[r2SCAN+D3(BJ)] C34H26 in P-1, #2, P = 0.5 GPa: calculated VBM–CBM gap = 1.74 eV